Computed values

DFT (r2SCAN) run on ilmenite zinc tin trioxide finished: hole self-trapping energy = 0.316 eV, self-trapped hole level depth = 1.16 eV
DFT (r2SCAN) run on alpha-NaFeO2-type SrHfN2 (R-3m) (remark: no self-trapped carrier was found) finished: hole self-trapping energy = 0.00 eV
r2SCAN+rVV10 run on ZnPSeS2 (C2/m, No. 12) (remark: no self-trapped carrier was found) finished: hole self-trapping energy = 0.00 eV
DFT (r2SCAN) run on HfSi2O6 (Ibam, No. 72) finished: hole self-trapping energy = 0.506 eV, self-trapped hole level depth = 1.55 eV
DFT (r2SCAN) run on Zn4O3S (I-42m, No. 121) (remark: no self-trapped carrier was found) finished: hole self-trapping energy = 0.00 eV
r2SCAN+rVV10 run on SeOF2 (Pca21) finished: hole self-trapping energy = 0.61 eV, self-trapped hole level depth = 2.42 eV, hole hopping activation energy E_a = 0.309 eV
DFT (r2SCAN) run on RaCu2GeS4 (P3121, No. 152) (remark: no self-trapped carrier was found) finished: hole self-trapping energy = 0.00 eV
DFT (r2SCAN) run on SnGeO4 (P2/c, No. 13) finished: hole self-trapping energy = 0.697 eV, self-trapped hole level depth = 1.77 eV
DFT (r2SCAN) run on ZnGaAsS (R3m, No. 160) (remark: no self-trapped carrier was found) finished: hole self-trapping energy = 0.00 eV
DFT (r2SCAN) run on wolframite-type magnesium wolframate (P2/c, No. 13) finished: hole self-trapping energy = 0.712 eV, self-trapped hole level depth = 1.91 eV
DFT (r2SCAN) run on AgAuAl2O4 (P-6m2, No. 187) (remark: no self-trapped carrier was found) finished: hole self-trapping energy = 0.00 eV
DFT (r2SCAN) run on MgSnO3 (R3c) finished: hole self-trapping energy = 0.67 eV, self-trapped hole level depth = 1.85 eV, depth of the small hole polaron state localised on oxygen = 1.85 eV